We ran HSE06 on BaSrSe4Te2 (P21) (m/n superlattice, m = 2, n = 2) and found that its avg. distance from Ba to its 14 NNs is 3.639 Å and its avg. distance from Sr to its 14 NNs is 3.586 Å.